Simulation summary

## amorphous HfO2 with 6.7 OH per nm², reaction [C6H6N]* + Hf(OiPr)4 → OiPr* + [C6H6N]Hf(OiPr)3 (Hf(OiPr)4 = tetraisopropoxohafnium) at a full inhibitor layer of aniline (bound by aniline + OH* → C6H6N* + H2O; 4.2 per nm²), less one molecule per cell,, 1.19 nm² cell, gas at 10 Pa
transition-state theory on optB88-vdW//r²SCAN+rVV10 results
remark: not checked against measurements; from a constrained structure, not a true saddle; in the adsorbed product the ligand only bridges to the surface; one patch of a glass that a learned potential made; with estimated vibrations
decadic logarithm of the reverse reaction rate constant, k in s⁻¹, at 250 °C: 9.6

## bare W(110) slab, reaction Si2Cl6 → Si(SiCl3)Cl2* + Cl* at a full inhibitor layer of butanethiol (bound by BuSH → C4H9S* + ½ H2; 6.1 per nm²), less one molecule per cell,, 1.48 nm² surface unit cell, gas-phase pressure of 10 Pa
transition-state theory on optB88-vdW//r²SCAN+rVV10 results
remark: not checked against measurements; from a constrained structure, not a true saddle; other bonds change too; the reference layer relaxed to a lower form; the top may be a constrained point on the way into the layer; with estimated vibrations
decadic logarithm of the reverse reaction rate constant, k in s⁻¹, at 400 °C: 8.0

## amorphous Al2O3 surface with an OH density of 7.2 nm⁻², reaction O-H* + Si3H8 → O-SiH2(SiH3)* + SiH4, 1.11 nm² surface unit cell, gas-phase pressure of 10 Pa
transition-state theory on HSE06-D3(BJ)//r²SCAN+rVV10 results
remark: r2SCAN+rVV10 missed its lab check on sticking probabilities; one patch of a glass that a learned potential made; other bonds change too; the slab has a lower form; with estimated vibrations
decadic logarithm of the reverse reaction rate constant, k in s⁻¹, at 250 °C: -4.5
log10 of the reactive sticking coefficient at 250 °C: -6.4

## bare TiN(100) slab, reaction C2H5O* → C2H5* + O* at a full inhibitor layer of ethanol (bound by EtOH → C2H5O* + ½ H2; 6.7 per nm²), A = 1.78 nm² per cell
transition-state theory on optB88-vdW//r²SCAN+rVV10 results
remark: r2SCAN+rVV10 missed its lab check on layers' densities and losses; the products may lie far above their lowest places; with estimated vibrations
decadic logarithm of the reverse reaction rate constant, k in s⁻¹, at 250 °C: 2.8

## bare Ru(0001), reaction Hf(NMe2)4 → C8H23HfN4* + H* (by C-H scission; Hf(NMe2)4 = tetrakis(dimethylamido)hafnium) at a full inhibitor layer of 1,3-diisopropylimidazol-2-ylidene (bound by IiPr → C9H15N2* + ½ H2; 1.9 per nm²), 1.57 nm² cell, gas at 10 Pa
transition-state theory on optB88-vdW//r²SCAN+rVV10 results
remark: not checked against measurements; a product has no bond to the surface, and might desorb; with estimated vibrations
decadic logarithm of the reverse reaction rate constant, k in s⁻¹, at 250 °C: 6.7

## bare Cu(111) slab, reaction C6H5S* + H2O → PhSH + OH* at a full inhibitor layer of benzenethiol (bound by PhSH → C6H5S* + ½ H2; 5.4 per nm²), 1.48 nm² surface unit cell, gas-phase pressure of 10 Pa
transition-state theory on optB88-vdW//r²SCAN+rVV10 results
remark: r2SCAN+rVV10 missed its lab check on layers' densities and losses
decadic logarithm of the reverse reaction rate constant, k in s⁻¹, at 250 °C: 10.9
log10 of the reactive sticking coefficient at 250 °C: -9.2

## bare Mo(110) slab, reaction Si(NCO)4 → Si(NCO)3* + NCO* at a full inhibitor layer of aniline (bound by aniline → C6H6N* + ½ H2; 2.6 per nm²), less one molecule per cell,, 1.54 nm² surface unit cell, gas-phase pressure of 10 Pa
transition-state theory on optB88-vdW//r²SCAN+rVV10 results
remark: not checked against measurements; with estimated vibrations
decadic logarithm of the reverse reaction rate constant, k in s⁻¹, at 250 °C: 12.2
log10 of the one-way (forward) rate per site in s⁻¹ at 250 °C, with no reverse reaction: 4.2

## clean TiSi2(001) with the C54 structure, reaction C5H13O2Si* → C3H7* + C2H6O2Si* at a full inhibitor layer of trimethoxy(propyl)silane (bound by Si(nPr)(OMe)3 → SiC5H13O2* + CH3O*; 1.3 per nm²), A = 1.57 nm² per cell
transition-state theory on optB88-vdW//r²SCAN+rVV10 results
remark: r2SCAN+rVV10 missed its lab check on layers' densities and losses; other bonds change too; the products may lie far above their lowest places; the slab has a lower form; with estimated vibrations
decadic logarithm of the reverse reaction rate constant, k in s⁻¹, at 250 °C: 3.3